Calculated properties

monoclinic HfO2 (P21/c), C on O's site next to Sc on Hf's site, charge 0, spin 1/2, on the O site with 3 Hf at a mean 2.08 Å, about C1 symmetry by PBEsol on HSE06 geometries -> combined contribution of all carbon atoms to the net spin magnetisation 0.58 electrons, combined contribution of all hafnium atoms to the net spin magnetisation 0.12 electrons, combined contribution of all oxygen atoms to the net spin magnetisation 0.28 electrons, combined contribution of all scandium atoms to the net spin magnetisation 0.01 electrons
otherwise Cl-terminated Ge(001)-(2×1), reaction GeH2(g) → GeH2* (addition to dangling bonds; the Ge atom bridges the two sites) at the two atoms of one dimer (bare Ge and bare Ge), 2.56 nm² surface cell by rev-vdW-DF2//r2SCAN+rVV10 (remark: not checked against measurements) -> reaction energy relative to the separated reactants -2.19 eV
the reaction CH3C(CH)CH2* → CH3C(CH)CH* + H* on Al/Cu-terminated θ-CuAl2(101) by harmonic transition-state theory on optB88-vdW//rev-vdW-DF2 (remark: the same calculation in rev-vdW-DF2 missed its lab check on barriers; the surface itself rearranges) -> log10 of the rate constant of the forward reaction in s⁻¹ at 200 °C 0.9, log10 of the rate constant of the forward reaction in s⁻¹ at 300 °C 3.1, log10 of the rate constant of the forward reaction in s⁻¹ at 400 °C 4.6, log10 of the site-normalized backward rate constant in s⁻¹ at unit coverages, 300 °C 4.5
amorphous InGaZnO4 of low density (4.75 g/cm³), O atom (bonded to 2 In, 1 Ga and 1 Zn; to 1 In, 1 Ga and 1 Zn without the defect; 3.23 Å from the defect) at an O vacancy (charge 0; the missing O was bonded to 2 In and 1 Ga; nearest metals Ga at 1.4 Å, In at 2.0 Å, In at 2.0 Å, Ga at 3.1 Å and Zn at 3.1 Å) by DFT (r2SCAN) (remark: not checked against measurements; a learned potential made the glass; with the core hole its sign may differ) -> initial-state ΔBE(O 1s) vs. the O mean in the defect-free film 0.05 eV, initial-state chemical shift of the O 1s XPS binding energy from the same atom's defect-free value -0.16 eV
hexagonal La2O3 (#164), vacancy–Ge complex (v_O–Ge_La), charge 0, spin 1/2, on the O site with 4 La at a mean 2.39 Å, about Cs symmetry, nucleus: La with 6 O at 2.36 to 2.56 Å, 3.97 Å from the atom with the most spin, mean of 2 alike by DD-PBE0 on HSE06 geometries (remark: this charge is never the stable one; the isotropic part lacks core polarization) -> isotropic hyperfine constant a_iso of ¹³⁹La 30.0 MHz, lanthanum-139 axial hyperfine parameter b (with A∥ = a + 2b) 5.17 MHz
gaseous Y(allyl)3, name: tris(allyl)yttrium by G0W0@ωB97X-D3(BJ)//ωB97X-D3(BJ) (remark: not checked against measurements) -> vertical ionization energy from occupied level 7 (counted from the HOMO, degenerate levels as one) 14.6 eV, vertical ionization energy from occupied level 8 (counted from the HOMO, degenerate levels as one) 16.0 eV, vertical ionization energy from occupied level 9 (counted from the HOMO, degenerate levels as one) 18.4 eV, vertical ionization energy from occupied level 10 (counted from the HOMO, degenerate levels as one) 21.3 eV, vertical ionization energy from occupied level 11 (counted from the HOMO, degenerate levels as one) 24.8 eV, vertical ionization energy from occupied level 12 (counted from the HOMO, degenerate levels as one) 31.3 eV
B at the Σ3 (112) coherent twin (symmetric tilt about [1-10]) in bcc W, interstitial impurity, 2.71 impurity atoms per nm² by r2SCAN + Landauer transport (remark: this method missed its lab check on pure metals' clean boundaries; may not be converged) -> additional specific resistance due to the solute 0.239 fΩ m², AR 1.23 fΩ m², average electron reflection coefficient 50.8 %, Landauer conductance per unit area 0.4116 ×10¹⁵ S/m²
rutile GeO2 (P42/mnm), Fe on Ge's site, in its lowest form at each charge by DFT (r2SCAN) (remark: the supercell may bias an open shell's anisotropy; not checked against measurements) -> P_min (q = -1, EF at VBM), lowest principal value of the elastic dipole tensor Pij (P > 0 for expansion) 4.1 eV, intermediate principal value of the elastic dipole tensor (positive = expansive) for charge state -1, Fermi level at the VBM 9.4 eV, P_max(q = -1, EF = E_VBM), largest eigenvalue of the elastic dipole tensor (positive = expansion) 10.1 eV